First-principles data

1. MgZn₂Al₂ (I4/mmm, No. 139), (100) slab, 11.6 Å film: r²SCAN mean NN distance 2.568 angstrom, vertical distance between the film's topmost and bottommost nuclei 9.683 angstrom, minimum distance between any two atoms 2.389 angstrom